{"formula": "Pt7Ge", "sg": "Fm-3m", "xc": "r2SCAN meta-GGA", "density [g/cm³]": 19.55, "energy above competing phases [meV/atom]": 37, "cohesive energy [eV/atom]": 5.58, "states at Fermi level [per eV per atom]": 1.12}
{"formula": "Pt₃Ga₂Si₄", "sg": "P4/mbm, tetragonal", "xc": "r2SCAN meta-GGA", "density [g/cm³]": 9.67, "cohesive energy [eV/atom]": 5.10, "states at Fermi level [per eV per atom]": 0.23}
{"formula": "Ba₂Ca₃Si₂N₆", "sg": "C2/c, monoclinic", "xc": "r2SCAN meta-GGA", "density [g/cm³]": 4.21, "energy above competing phases [meV/atom]": -3, "cohesive energy [eV/atom]": 4.99}
{"formula": "Ba₂ThPd₃", "sg": "Immm, orthorhombic", "xc": "r2SCAN meta-GGA", "density [g/cm³]": 7.97, "energy above competing phases [meV/atom]": 56, "cohesive energy [eV/atom]": 4.35, "states at Fermi level [per eV per atom]": 0.72}
{"formula": "Hf₅Hg₃N₃", "sg": "P6₃mc, hexagonal", "xc": "r2SCAN meta-GGA", "density [g/cm³]": 14.45, "energy above competing phases [meV/atom]": 41, "cohesive energy [eV/atom]": 5.41, "states at Fermi level [per eV per atom]": 0.49}
{"formula": "IrInSi3P4", "sg": "P1", "xc": "r2SCAN meta-GGA", "density [g/cm³]": 5.28, "energy above competing phases [meV/atom]": 100, "cohesive energy [eV/atom]": 4.52}
{"formula": "Nb₃Te₄Se₂", "sg": "C2/m, monoclinic", "xc": "rev-vdW-DF2", "density [g/cm³]": 7.01, "energy above competing phases [meV/atom]": -5, "states at Fermi level [per eV per atom]": 0.38}
{"formula": "Co₂Ni₃Pt₆", "sg": "I4/mmm, tetragonal", "xc": "GGA-PBEsol", "density [g/cm³]": 16.88, "energy above competing phases [meV/atom]": 8, "states at Fermi level [per eV per atom]": 1.26}
{"formula": "Lu₅ScAl₆O₁₈", "sg": "Pmc2₁, orthorhombic", "xc": "r2SCAN meta-GGA", "density [g/cm³]": 7.72, "energy above competing phases [meV/atom]": 18, "cohesive energy [eV/atom]": 6.88}
{"formula": "Li₄Zn₂InSbS₈", "sg": "C2, monoclinic", "xc": "r2SCAN+rVV10", "density [g/cm³]": 3.19, "energy above competing phases [meV/atom]": 39, "cohesive energy [eV/atom]": 3.46}
{"formula": "ordered InSb₀.₅As₀.₅", "sg": "P2₁2₁2₁, orthorhombic", "xc": "r2SCAN+rVV10", "density [g/cm³]": 5.77, "cohesive energy [eV/atom]": 2.99}
{"formula": "Li₃Mo₄O₈", "sg": "P2, monoclinic", "xc": "r2SCAN+U", "density [g/cm³]": 5.38}
{"formula": "Sr₂CoRuO₆", "sg": "P4/mbm, tetragonal", "xc": "r2SCAN meta-GGA", "density [g/cm³]": 6.08, "energy above competing phases [meV/atom]": 24, "cohesive energy [eV/atom]": 5.23, "states at Fermi level [per eV per atom]": 0.20}
{"formula": "BaCaMgTe₃", "sg": "C2/m, monoclinic", "xc": "r2SCAN+rVV10", "density [g/cm³]": 4.71, "cohesive energy [eV/atom]": 3.96}
{"formula": "Ta6V8Ge3C10As3", "sg": "Pm", "xc": "r2SCAN meta-GGA", "density [g/cm³]": 9.38, "energy above competing phases [meV/atom]": 70, "cohesive energy [eV/atom]": 6.59, "states at Fermi level [per eV per atom]": 0.45}
{"formula": "mattagamite (CoTe₂)", "lab value": "density 8 g/cm³ (marcasite, from X-ray cell), cohesive energy 3.1 eV per atom (marcasite, atomization enthalpy at 298 K, emf cell)", "xc": "r2SCAN meta-GGA", "density [g/cm³]": 7.77, "energy above competing phases [meV/atom]": -34, "cohesive energy [eV/atom]": 3.26, "states at Fermi level [per eV per atom]": 0.25}
{"formula": "ThCo", "sg": "P6₃/mmc, hexagonal", "xc": "r2SCAN+rVV10", "density [g/cm³]": 11.54, "energy above competing phases [meV/atom]": 38, "cohesive energy [eV/atom]": 5.80, "states at Fermi level [per eV per atom]": 0.56}
{"formula": "Ta4Ni3Os3Rh2", "sg": "Pm", "xc": "r2SCAN meta-GGA", "density [g/cm³]": 16.32, "cohesive energy [eV/atom]": 7.14, "states at Fermi level [per eV per atom]": 0.501}
{"formula": "Nd₂GeS", "sg": "C2/c, monoclinic", "xc": "r2SCAN+rVV10", "density [g/cm³]": 6.28, "energy above competing phases [meV/atom]": 19, "states at Fermi level [per eV per atom]": 0.21}
{"formula": "SrCaMgSi₂O₇", "sg": "Cmm2, orthorhombic", "xc": "r2SCAN meta-GGA", "density [g/cm³]": 3.35, "energy above competing phases [meV/atom]": 12, "cohesive energy [eV/atom]": 6.13}
{"formula": "wurtzite LiF", "sg": "P63mc", "lab value": "LiF (Fm-3m): cohesive energy 4.3821 eV per atom (single crystal, 0 K); LiF (phase not stated): density 2.64 g/cm³ (single crystal, 4 K)", "xc": "r2SCAN meta-GGA", "density [g/cm³]": 2.19, "cohesive energy [eV/atom]": 4.37}
{"formula": "Ag₂GeSe₂S", "sg": "Cmc2₁, orthorhombic", "xc": "r2SCAN+rVV10", "density [g/cm³]": 5.54, "energy above competing phases [meV/atom]": 31, "cohesive energy [eV/atom]": 3.37}
{"formula": "La₄Nd₂O₉", "sg": "C2/m, monoclinic", "xc": "r2SCAN meta-GGA", "density [g/cm³]": 6.62, "energy above competing phases [meV/atom]": 12}
{"formula": "brownmillerite-type Ca₂Co₂O₅", "sg": "Pnma, orthorhombic", "xc": "r2SCAN+U", "density [g/cm³]": 4.32, "energy above competing phases [meV/atom]": 70, "states at Fermi level [per eV per atom]": 0.09}
{"formula": "TiGe₂O₆", "sg": "Cc, monoclinic", "xc": "r2SCAN meta-GGA", "density [g/cm³]": 3.66, "energy above competing phases [meV/atom]": 90, "cohesive energy [eV/atom]": 5.51}
{"formula": "Cu3PtAl4Te8", "sg": "P-4", "xc": "r2SCAN+rVV10", "density [g/cm³]": 5.78, "energy above competing phases [meV/atom]": 119, "cohesive energy [eV/atom]": 3.68, "states at Fermi level [per eV per atom]": 0.46}
{"formula": "La4HfN5", "sg": "R-3m", "xc": "r2SCAN meta-GGA", "density [g/cm³]": 7.95, "energy above competing phases [meV/atom]": 75, "cohesive energy [eV/atom]": 6.16, "states at Fermi level [per eV per atom]": 0.19}
{"formula": "Mn2Pd", "sg": "I4/mmm", "xc": "r2SCAN meta-GGA", "density [g/cm³]": 8.05, "energy above competing phases [meV/atom]": 21, "cohesive energy [eV/atom]": 3.86, "states at Fermi level [per eV per atom]": 0.67}
{"formula": "Ba₂Sc₂O₅", "sg": "Pbcm, orthorhombic", "xc": "r2SCAN meta-GGA", "density [g/cm³]": 5.03, "energy above competing phases [meV/atom]": 33, "cohesive energy [eV/atom]": 6.33}
{"formula": "Ba₃Sc₄O₉", "sg": "R3̄m, rhombohedral", "xc": "r2SCAN+rVV10", "density [g/cm³]": 5.36, "energy above competing phases [meV/atom]": -20, "cohesive energy [eV/atom]": 6.67}
{"formula": "BaMg₂Al₂TiSi₂O₁₂", "sg": "C2, monoclinic", "xc": "r2SCAN meta-GGA", "density [g/cm³]": 3.66, "cohesive energy [eV/atom]": 6.29}
{"formula": "AgAu2Sc6Ga3O15", "sg": "Cm", "xc": "r2SCAN meta-GGA", "density [g/cm³]": 6.12, "energy above competing phases [meV/atom]": 12, "cohesive energy [eV/atom]": 5.86}